| Compound | Functional | Remark | Barrier height from the separately adsorbed reactants [eV] |
|---|---|---|---|
| the reaction (CH3)2NNH2* + O* → CH3N(CH2)NH2* + OH* on Ru(0001) | optB88-vdW//rev-vdW-DF2 | the same calculation in rev-vdW-DF2 missed its lab check | 1.48 |
| the reaction CCHCHC(O)CHC* + O* → CCHC(O)CHCC* + OH* on Mo(110) | r2SCAN+rVV10//rev-vdW-DF2 | the same calculation in rev-vdW-DF2 missed its lab check | 2.06 |